Calculated properties

PET-OMAD-S+D3(BJ) (machine-learned potential) gives the (110) surface plane of cubic AlN (aluminum nitride) (#216) (t<sub>film</sub> = 4.7 Å) a surface energy of 2.89 J m⁻².
PET-MAD-S 1.6 (machine-learned potential) predicts that a rhombohedral InBAs<sub>2</sub>(11-20) slab (#160) (t<sub>film</sub> = 5.7 Å) has a surface energy of 0.29 J m⁻².
SevenNet-0 (machine-learned potential) gives a beta-germanium(IV) nitride(0001) slab (#176) (t<sub>film</sub> = 6.2 Å) a surface energy of 1.81 J m⁻².
DFT-LDA gives the (001) surface of α-cristobalite GeO2 (P41212) (7.2 Å film) (remark: doubtful: it includes the strain energy of another functional's geometry) a surface energy of 1.72 J m⁻².
PET-OMat-S (machine-learned potential) gives a trigonal PbSiGe<sub>2</sub>(11-20) slab (#156) (t<sub>film</sub> = 8.5 Å) a surface energy of 0.45 J m⁻².
rev-vdW-DF2 gives an orthorhombic NiCoRuGe<sub>6</sub>(110) slab (#44) (t<sub>film</sub> = 13.1 Å) (remark: doubtful: it includes the strain energy of another functional's geometry) a surface energy of 0.93 J m⁻².
DFT-LDA predicts that a hexagonal zinc telluride(11-20) slab (#186) (t<sub>film</sub> = 4.3 Å) (remark: doubtful: it includes the strain energy of another functional's geometry) has a surface energy of 0.37 J m⁻². In the lab, ZnTe (F-43m) shows a surface energy of 0.56 J/m² ((110) face, fracture energy, fracture experiments).
PBEsol+D3(BJ) gives the (110) surface of zinc-blende ZnSe (F-43m) (18.3 Å film) (remark: doubtful: it includes the strain energy of another functional's geometry) a surface energy of 0.72 J m⁻². Experimentally, the (110) surface of ZnSe (F-43m) has a surface energy of 0.6 J/m² ((110) face, fracture energy, fracture experiments).
PET-OMat-S (machine-learned potential) gives a rhombohedral Al<sub>2</sub>NP(11-20) slab (#160) (t<sub>film</sub> = 8.6 Å) a surface energy of 0.44 J m⁻².
PET-OMat-S (machine-learned potential) gives the (001) surface of Zr2TiC3 (Immm) (19.5 Å film) a surface energy of 2.83 J m⁻².
GGA-PBEsol predicts that a cubic Nb<sub>3</sub>Ta(110) slab (#225) (t<sub>film</sub> = 7.0 Å) (remark: doubtful: it includes the strain energy of another functional's geometry) has a surface energy of 2.42 J m⁻².
WC gives the (100) surface of Si2CGe (Pmn21) (3.4 Å film) (remark: doubtful: it includes the strain energy of another functional's geometry) a surface energy of 1.03 J m⁻².
GGA-PBE predicts that the (311) surface plane of cubic V (vanadium) (#229) (t<sub>film</sub> = 4.1 Å) has a surface energy of 2.66 J m⁻². Measurements on V (bcc, Im-3m) find a mean surface energy of 2.5 J/m².
GGA-PBEsol gives an orthorhombic TiZrHfN<sub>3</sub>(010) slab (#44) (t<sub>film</sub> = 8.9 Å) a surface energy of 1.62 J m⁻².
MS2 gives an alpha-germanium monotelluride(11-20) slab (#160) (t<sub>film</sub> = 8.5 Å) (remark: doubtful: it includes the strain energy of another functional's geometry) a surface energy of 0.33 J m⁻².
GGA-PBE predicts that an orthorhombic GeSi<sub>4</sub>C(010) slab (#44) (t<sub>film</sub> = 3.6 Å) (remark: doubtful: it includes the strain energy of another functional's geometry) has a surface energy of 0.93 J m⁻².
GGA-PBEsol predicts that the (100) surface of ThRu2Ge2 (I4/mmm) (8.5 Å film) has a surface energy of 2.04 J m⁻².
r²SCAN predicts that the (110) surface of zinc-blende InSb (F-43m) (14.1 Å film) (remark: doubtful: it includes the strain energy of another functional's geometry) has a surface energy of 0.44 J m⁻².
SevenNet-0 (machine-learned potential) predicts that a monoclinic CuAg<sub>2</sub>Co(010) slab (#12) (t<sub>film</sub> = 8.0 Å) has a surface energy of 1.03 J m⁻².
PET-OMAD-S (machine-learned potential) predicts that the (11-20) surface of MgAu2TiGe2 (R3m) (6.4 Å film) has a surface energy of 1.18 J m⁻².
r2SCAN+SOC gives the (0001) surface of Ni2In3 (P-3m1) (10.7 Å film) (remark: doubtful: it includes the strain energy of another functional's geometry) a surface energy of 1.19 J m⁻².
vdW-DF2 predicts that a gray arsenic(11-20) slab (#166) (t<sub>film</sub> = 17.1 Å) (remark: doubtful: it includes the strain energy of another functional's geometry) has a surface energy of 0.64 J m⁻².
GGA-PBE predicts that the (11-20) surface of Cd2PCl (P3m1) (8.6 Å film) (remark: doubtful: it includes the strain energy of another functional's geometry) has a surface energy of 0.18 J m⁻².
EAM (force field) gives an orthorhombic Ni<sub>2</sub>Pt<sub>2</sub>Co(010) slab (#44) (t<sub>film</sub> = 7.2 Å) a surface energy of 2.36 J m⁻².
PET-OMAD-S (machine-learned potential) gives the (100) surface of HfZrAu4 (C2/m) (4.4 Å film) a surface energy of 1.54 J m⁻².
SevenNet-0 (machine-learned potential) gives the (100) surface plane of monoclinic In<sub>2</sub>O<sub>3</sub> (indium sesquioxide) (#12) (t<sub>film</sub> = 5.8 Å) a surface energy of 0.65 J m⁻².
SevenNet-l3i5 (machine-learned potential) predicts that the (110) surface of zinc-blende GaP (F-43m) (7.7 Å film) has a surface energy of 0.69 J m⁻². Measurements on the (110) surface of GaP (F-43m) find a surface energy of 1.9 J/m² (zinc-blende, (110) face).
GGA-PBEsol predicts that the (100) surface of PdNiSi2 (Pmn21) (8.5 Å film) has a surface energy of 1.81 J m⁻².
PET-MAD-S 1.6+D3(BJ) (machine-learned potential) predicts that a wurtzite lithium bromide(10-10) slab (#186) (t<sub>film</sub> = 7.2 Å) has a surface energy of 0.28 J m⁻².
DFT-LDA gives a monoclinic Ca<sub>4</sub>PAsI<sub>2</sub>(010) slab (#12) (t<sub>film</sub> = 8.7 Å) (remark: doubtful: it includes the strain energy of another functional's geometry) a surface energy of 0.84 J m⁻².
RPBE gives a hexagonal Nb<sub>5</sub>TaN<sub>6</sub>(10-10) slab (#189) (t<sub>film</sub> = 4.4 Å) (remark: doubtful: it includes the strain energy of another functional's geometry) a surface energy of 2.81 J m⁻².
GGA-PBEsol gives the (110) surface plane of cubic Mo (molybdenum) (#229) (t<sub>film</sub> = 11.1 Å) (remark: doubtful: it includes the strain energy of another functional's geometry) a surface energy of 3.17 J m⁻². In the lab, Mo (Im-3m) shows a mean surface energy of 1.96 J/m² (solid-vapor, at the melting point).